First-principles data

Q: What does DFT (r2SCAN) give for Ca₃EuPt₂Si₆ (space group P6/mmm)?
A: The calculated E_g is 0.00 eV.

Q: What does hybrid DFT (HSE06) give for 6H-Ba₃ZnRu₂O₉?
A: The calculated E_g is 2.71 eV.

Task: estimate the hybrid DFT (HSE06) result for ordered Rb₀.₅K₀.₅NaSe (space group P4mm).
Answer: calculated E_g 2.99 eV

Q: What does r2SCAN+rVV10 give for LiPbCeSe₃ (space group P2₁/m)?
A: The calculated E_g is 0.96 eV.